Simulation summary

compound & space group & system & functional & remark & result \\
\hline
the reaction OC(O)CFO* → CFC(O)O* + O* on Cu(111) & - & - & r2SCAN+rVV10//rev-vdW-DF2 & not checked against measurements & reaction energy with each species adsorbed separately 1.51 eV \\
beta-Si3N4 & P63/m & vacancy of N, on the N site with 3 Si neighbours at a mean 1.74 Å, net spin 1 μB at charge 0 and 0 μB at charge -1, in a metastable form at charge 0 & HISS & this method missed its lab check & (0/-) defect level above the top of the valence band 3.58 eV; (0/-) defect level below the bottom of the conduction band 3.05 eV \\
180° (010) wall between ferroelectric domains of Pca21 orthorhombic ZrO₂ & - & locally Pbca wall with reversed tetragonal pattern and polar layers in register, biaxial strain +2% across the polar axis & r2SCAN & not checked against measurements & γDW 45.1 mJ/m²; cross-wall polarization change (O staying in its cation tetrahedron) 84.7 μC cm⁻² \\
neutral Si–O bond hydrolysis in Si(OH)₂F–OSi(OH)₃ (SiO₂ cluster model) in water & - & associative mechanism, in pure water, 3 extra water molecules treated explicitly & PBE0-D3(BJ)/SMD//B3LYP-D4 & this method missed its lab check & effective activation Gibbs energy at 25 °C (maximum rise above the lowest preceding minimum, reactants included) 56.0 kJ mol⁻¹; per-bond log10 TST rate (rate in s⁻¹) in water alone at T = 25 °C 3.0 \\
In₂O₃ in the amorphous phase & - & O atom (bonded to 4 In at 2.08 to 2.26 Å), sample 3, generated by quenching, no defect introduced & LAK on r2SCAN geometries & such values missed their lab check; a learned potential made the glass & C_Q (e²qQ/h) of ¹⁷O 1.49 MHz \\
Si(100)(2×1)-H, one H atop each dimer atom & - & etch step (*Si)2SiCl2 + HCl(g) → (*Si)SiCl3 + *SiH (HCl breaking the Si-Si back bond; once the site has reacted with 1 HCl), in-plane supercell area: 1.18 nm2 & transition-state theory on rev-vdW-DF2//r2SCAN+rVV10 & r2SCAN+rVV10 missed its lab check on barriers; a higher saddle may lie on the way; a lower path may exist; other bonds change too & log10 of the rate per empty site in s⁻¹ for gas-phase reactant at 1 Torr crossing the barrier at 25 °C -22.8; log10 of the rate per empty site in s⁻¹ for gas-phase reactant at 1 Torr crossing the barrier at 250 °C -11.7; log10 of the rate per empty site in s⁻¹ for gas-phase reactant at 1 Torr crossing the barrier at 600 °C -5.7; log10 k_ads→TS (s⁻¹) at 25 °C, adsorbed state as reactant -16.4; log10 k_ads→TS (s⁻¹) at 250 °C, adsorbed state as reactant -4.3 \\
an isolated pair of neutral Co and Te atoms & - & lowest electronic state found, the interaction energy over the bare nuclei's repulsion & scalar-relativistic r2SCAN & not checked against measurements & screening function at r = 0.3 Å 0.129; screening function at r = 0.35 Å 0.102; screening function at r = 0.4 Å 0.0814; screening function at r = 0.45 Å 0.0658; screening function at r = 0.5 Å 0.0524; screening function at r = 0.6 Å 0.0335 \\
the reactant complex of the gas-phase ligand exchange MoF5 + SiH2Cl2 → MoClF4 + SiH2ClF & - & doublet & PW6B95-D3(BJ)//ωB97X-D3(BJ) & not checked against measurements & enthalpy relative to the separated reactants at 298 K -31.6 kJ mol⁻¹ \\
gallium arsenide & - & vacancy–Si defect pair (V_As–Si_Ga), net magnetization 0 μB (q = +2), 1 μB (q = +1), metastable geometry for q = +2 & DD-r2SCAN & one charge is never the lowest (negative U); the pair isn't bound at some charges & offset ΔQ of the potential energy curve minima for charge states +2 and +1 12.22 amu^½ Å; maximum ionic displacement between the +2 and +1 charge states 0.89 Å \\
amorphous oxide with a metal composition of In:Ga:Zn = 2:1:1 & - & O atom (neighbours Ga at 1.97 Å (which has 5 O), Zn at 1.97 Å (4 O), In at 2.06 Å (4 O), In at 2.51 Å (4 O); 2.74 Å from the defect) at an O vacancy holding one H (charge +1; as H on metal; the missing O was bonded to 3 In and 1 Zn; nearest metals Zn at 1.9 Å, In at 2.1 Å, In at 2.5 Å, In at 2.6 Å and Zn at 3.5 Å) & r2SCAN ΔSCF & not checked against measurements; a learned potential made the glass; without the cell's charged background, about 0.2 eV higher per unit of positive charge & O 1s core-level shift (CLS) from the mean O binding energy in the pristine film 0.29 eV \\
vacancy-compensated Sr-doped Pca2₁ ZrO₂, Sr on 3.12% of cation sites and vacancies on 1.56% of O sites & - & (001) film, εxx = εyy = +1%, single SQS cell (Zr₃₁SrO₆₃) & r2SCAN+rVV10 & - & effective CN of Sr 6.3; average bond length of Sr 2.453 Å; effective CN of Zr 6.6; average bond length of Zr 2.149 Å; effective CN of O 3.3; average bond length of O 2.151 Å \\
cleavage of adsorbed CCN into CN* and C* at the γ-TiAl(110) surface terminated by Al atoms & - & - & rev-vdW-DF2 & not checked against measurements & reaction energy with each species adsorbed separately 0.19 eV \\
Re₂Al & I4/mmm & random distribution of rhenium vacancies, defect-to-lattice-site ratio 6.2:100, corresponding to 9% of the rhenium positions & PBEsol & - & DOS at EF 0.51 states/(eV atom) \\
amorphous Al₂O₃ with F (rearranged, 5.4 HF adsorbed per nm²) & - & in-plane supercell area: 1.11 nm2 & r2SCAN+rVV10 & a rebuilt layer, which a real surface needn't reach; from a provisional projection; one patch of a glass that a learned potential made & ICOHP_avg,before of retained O–Al back bonds for surface O that ends up bonded to 1 added H -6.03 eV; final-state average ICOHP of the unbroken back bonds to Al of surface O atoms having 1 added H neighbours -5.64 eV \\
gas-phase reaction Al(CH2CHCH2)(N(CH3)2)2 → AlH(CH2CHCH2)(N(CH3)2) + CH3NCH2 & - & - & ωB97M-V//PBE0-D3(BJ) & this method missed its lab check on main-group barriers & transition-state enthalpy relative to reactants at 298 K, one step 169.7 kJ mol⁻¹ \\
nitrided SiO₂/4H-SiC(112̄0) & - & N atom (bonded to 3 Si at 1.70 to 1.81 Å; 1.7 Å from the defect's centre; 0.9 Å into the 4H-SiC from the interface) at a Si dangling bond (backed by two C and one N) (charge +1; 0.9 Å into the 4H-SiC from the interface) in a stack & HSE06 ΔSCF & atoms' shifts narrowly missed their lab check; one small model of the interface & N 1s CEBE (zero at EV of 4H-SiC, scale calibrated to one measured line) 397.08 eV \\
amorphous carbon-doped silicon oxide (SiCOH) with a methyl/Si molar ratio of unity (represented by Si₂₂C₂₂O₃₃H₆₆) & - & one NH3 molecule, most stable site in a single supercell, center 1.94 Å from the nearest unperturbed host atom, shortest guest–host distance d(H–H) = 2.29 Å & r2SCAN+rVV10 & not checked against measurements; the glass is a bond-switching model & E_sol (vs. free gas, < 0 if bound) -0.38 eV; zero-point energy correction to the solution energy 0.06 eV \\
dissociative electron capture by gaseous TiF₂(OH) to form the TiF₂⁻ anion and neutral OH & - & - & CCSD(T)//ωB97X-D3(BJ) & not checked against measurements & 0 K thermochemical threshold energy 4.25 eV \\
wurtzite AlN with Ca on 4.17% of the cation sites and Hf on 4.17% of the cation sites & - & stress-free, one quasi-random Al44Ca2Hf2N48 cell & HSE06 & the same calculation in r2SCAN+rVV10 missed its lab check & high-frequency relative permittivity ε∞ perpendicular to c 4.29; high-frequency relative permittivity ε∞ along c 4.49 \\
anatase TiO₂ supercell of 16 formula units with 1 Ti replaced by Al and 1 Li added interstitially & - & most stable configuration found, fully relaxed cell, C2 symmetry, ideal anatase axes with a ≤ b & PBEsol on r2SCAN+rVV10 geometries & not checked against measurements & average oxygen Born charge along a -3.15 e; avg. O Born effective charge (BEC, bb component) -3.15 e; average c-axis Born charge of oxygen -2.77 e; average lithium Born charge along a 0.97 e; avg. Li Born effective charge (BEC, bb component) 0.97 e; average c-axis Born charge of lithium 1.06 e \\
rocksalt zirconium nitride & - & vacancy-assisted diffusion of substitutional S on N sites, path: the lowest for long-range travel & PBEsol & a rival form or path lies close; not checked against measurements & minimum eigenvalue of ΔPij = Pij(saddle) − ⟨Pij(ground state)⟩, averaged over orientations, P being the elastic dipole tensor (positive for expansion) -15.6 eV; intermediate principal component of the activation elastic dipole, saddle point minus orientation-averaged ground state (positive if it expands the crystal) 4.2 eV; max. principal value of the migration dipole tensor, transition state minus orientational average of the ground state (> 0 for expansion) 30.8 eV \\
reaction 3 Ir(CH2CHCH2)3(g) + SiH2Cl2(g) → Ir3Si(s) + 9/2 CH3CHCH2(g) + 9/2 CH2CCH2(g) + 2 HCl(g) & - & - & ωB97M(2) with measured sublimation enthalpies and rev-vdW-DF2's formation energy of the solid & the same calculation in ωB97M-V missed its lab check & ΔH_rxn(298 K) 4.42 eV \\
Re(0001) with 1.0 O per nm² on its terrace & - & etch step *ReO + *O → ReO2(g) (the Re is an adatom, and takes O from the terrace), 1.05 nm² cell & RPBE//r2SCAN+rVV10 & not checked against measurements & ΔE‡ 0.67 eV; Ea,rev (from the adsorbed products) 0.25 eV \\
a-SiO₂ with 4.1 surface OH sites per nm² & - & etch step (*O)2SiF2 + Cl2(g) → (*O)SiClF2 + *OCl (Cl2 breaking the Si-O back bond; once the site has reacted with 1 HF), fourfold-coordinated Si, initially 1.57/1.58 Å from its F neighbors and 1.61/1.61 Å from its O neighbors, 1.61 Å bond dissociates, 1.45 nm² simulation cell & r2SCAN+rVV10 & one patch of a glass that a learned potential made; one site of one small amorphous model; the surface is metastable, as it has a lower form & change Δp in the outward component of the cell's electric dipole moment from the starting surface to the final state with products adsorbed 0.03 e Å \\